Simulation summary

When the reaction Ni(Cp)* → Ni* + (Cp)* on Si-terminated NiSi2(111) is calculated with harmonic transition-state theory on optB88-vdW//rev-vdW-DF2 (remark: the same calculation in rev-vdW-DF2 missed its lab check on barriers), the decadic logarithm of the forward rate coefficient in s⁻¹ at 200 °C is 8.0, the decadic logarithm of the forward rate coefficient in s⁻¹ at 300 °C is 8.9, the decadic logarithm of the forward rate coefficient in s⁻¹ at 400 °C is 9.5 and the log10 of the backward rate constant in site⁻¹ s⁻¹ at 300 °C and unit coverages is 10.3. When the 7 In atoms in In-Ga-Zn oxide (amorphous, 1:3:6 metal atomic ratio) (defect-free, melt-quenched sample 4) is calculated with r2SCAN meta-GGA (remark: such values missed their lab check, which had only other elements; a learned potential made the glass), the mean abs(C_Q) of In-115 over all sites is 263 MHz, the ⟨abs(C_Q)⟩ of ¹¹⁵In over the 3 sites with 5 In–O bonds each is 254 MHz and the ⟨abs(C_Q)⟩ of ¹¹⁵In over the 4 sites with 6 In–O bonds each is 270 MHz. We ran rev-vdW-DF2//r2SCAN+rVV10 on the reaction Mg* + 2 F* + SiCl4(g) → Mg vacancy + MgFCl(g) + SiFCl3(g) at a top Mg atom (originally bonded to 5 F) on MgF2(110) facet (surface area of 1.58 nm² per cell) (remark: r2SCAN+rVV10 missed its lab check on which materials etch) and found that its overall energy of reaction per atom etched is 4.80 eV. We ran HSE06 hybrid DFT on a pair made of C on the Si site and C on the O site in alpha-quartz silicon dioxide (charge -1, spin 1/2, about C1 symmetry, nucleus: Si with 3 O at 1.63 to 1.66 Å and 1 C at 1.85 Å, 1.85 Å from the atom with the most spin) (remark: this charge is never the stable one; the isotropic part lacks core polarization) and found that its ²⁹Si HFC Axx (principal value of smallest magnitude) is 39.9 MHz, its middle principal silicon-29 HFC value by magnitude is 48.8 MHz and its largest-magnitude principal value of the ²⁹Si hyperfine tensor is 51.2 MHz.